Simulation summary

tetragonal BaFeSi4O10 (space group P4/nmm, #129) | r2SCAN+U | shortest Si–O distance 1.58 angstrom | shortest Fe–O distance 1.98 angstrom | shortest Ba–O distance 2.89 angstrom
monoclinic Ba6P2NF3 (space group C2/m, #12) | r2SCAN+rVV10 | shortest Ba–F distance 2.71 angstrom | shortest Ba–N distance 2.78 angstrom | shortest Ba–P distance 3.13 angstrom
TlScIn2F6 (space group R-3) | DFT (r2SCAN) | shortest Sc–F distance 2.02 angstrom | shortest In–F distance 2.50 angstrom | shortest Tl–F distance 2.83 angstrom
rhombohedral Ba4Nb2TcO12 (space group R3m, #160) | DFT (r2SCAN) | shortest Tc–O distance 1.80 angstrom | shortest Nb–O distance 1.85 angstrom | shortest Ba–O distance 2.75 angstrom